Simulation summary

When CdCu<sub>2</sub>SeSnTe<sub>3</sub> in Cm is calculated with r2SCAN, the E<sub>f</sub> is -0.31 eV/atom. When the Rh-Co-Ni compound Rh<sub>3</sub>Co<sub>4</sub>Ni in Pm is calculated with PBEsol, the E<sub>f</sub> is 0.07 eV/atom. When Ag<sub>2</sub>Ba<sub>2</sub>SSe<sub>4</sub>Zr in Cm is calculated with SevenNet-0 (machine-learned potential), the E<sub>f</sub> is -1.30 eV/atom. We ran WC on Cd<sub>5</sub>Pb<sub>3</sub>S<sub>7</sub>Te in Cm (remark: doubtful: it includes the strain energy of another functional's geometry) and found that its E<sub>f</sub> is -0.46 eV/atom. We ran PET-MAD-S 1.6 (machine-learned potential) on SnCd4Se2Te3 in R3m and found that its E<sub>f</sub> is -0.47 eV/atom. We ran MACE-MPA-0 (machine-learned potential) on O<sub>8</sub>PbSb<sub>2</sub>Sn in C2/m and found that its E<sub>f</sub> is -1.44 eV/atom. When titanium tin platinum telluride (TiSn<sub>2</sub>PtTe<sub>8</sub>) in Cm is calculated with LDA (remark: doubtful: it includes the strain energy of another functional's geometry), the E<sub>f</sub> is -0.29 eV/atom. We ran r2SCAN on AlGeMn<sub>2</sub>Pd<sub>2</sub>Ti<sub>2</sub> in P-4m2 and found that its E<sub>f</sub> is -0.36 eV/atom.